Computed values

Within PET-MAD-S 1.6 (machine-learned potential), hexagonal SrPtAs (P-6m2) is found to have a formation energy of -1.16 eV per atom.
tetragonal ordered KLiSe0.5Te0.5 (P4mm) was studied in PBEsol+D3(BJ), where its formation energy equals -1.26 eV per atom.
Within hybrid DFT (HSE06), trigonal BaSr2Sb2 (P-3m1) is found to have a formation energy of -1.20 eV per atom.
rhombohedral Mg2InN (R-3m) was studied in hybrid DFT (HSE06), where its formation energy equals -0.47 eV per atom.
hexagonal BaCdSn (P6_3/mmc) was studied in hybrid DFT (HSE06), where its formation energy equals -0.63 eV per atom.
monoclinic Sn3S5Se (Cm) was studied in HSE06+D3(BJ), where its formation energy equals -0.59 eV per atom.
trigonal SnZnTe2 (P3m1) was studied in DFT-LDA, where its formation energy equals -0.18 eV per atom.
monoclinic Ga3AlSb2PN (Pm) was studied in hybrid DFT (HSE06), where its formation energy equals -0.23 eV per atom.
Within DFT (r2SCAN), trigonal BaSr2As2 (P-3m1) is found to have a formation energy of -1.36 eV per atom.
orthorhombic ordered BaTi0.5Zr0.5O3 (Amm2) was studied in AM05 (remark: doubtful: it includes the strain energy of another functional's geometry), where its formation energy equals -3.32 eV per atom.
Within SevenNet-0 (machine-learned potential), rhombohedral Ba3Ta2O8 (R-3m) is found to have a formation energy of -3.01 eV per atom.
cubic Sr3MgN (Pm-3m) was studied in hybrid DFT (HSE06), where its formation energy equals -0.25 eV per atom.
Within DFT (r2SCAN), TiRuRhMg (F-43m) is found to have a formation energy of -0.60 eV per atom.
Within DFT (r2SCAN), rhombohedral KTlPb2Br6 (R3) is found to have a formation energy of -1.34 eV per atom.
Within DFT (r2SCAN), rhombohedral LiK2BiBr6 (R3) is found to have a formation energy of -1.59 eV per atom.
orthorhombic ordered Cd0.2Mg0.8S0.2Te0.8 (Imm2) was studied in hybrid DFT (HSE06), where its formation energy equals -1.01 eV per atom.
Within hybrid DFT (HSE06), YIrZn (Cmcm) (remark: doubtful: it includes the strain energy of another functional's geometry) is found to have a formation energy of -0.76 eV per atom.
Within SCAN, tetragonal Pt5InP (P4/mmm) is found to have a formation energy of -0.52 eV per atom.
Within DFT (r2SCAN), cubic Ti3TaO (Pm-3m) is found to have a formation energy of -1.16 eV per atom.
rhombohedral ordered Mg0.5Hg0.5Se (R-3m) was studied in r2SCAN+D3(BJ), where its formation energy equals -0.77 eV per atom.
Within DFT (PBEsol), Ga5As4Sb (I-4m2) is found to have a formation energy of -0.26 eV per atom.
Within WC, rhombohedral Sr2Pt3Sn (R-3m) (remark: doubtful: it includes the strain energy of another functional's geometry) is found to have a formation energy of -0.87 eV per atom.
Within DFT-LDA, ZrTiS6 (Pm) is found to have a formation energy of -1.29 eV per atom.
Within rVV10, trigonal H2Hg2O3 (P-3m1) is found to have a formation energy of -0.57 eV per atom.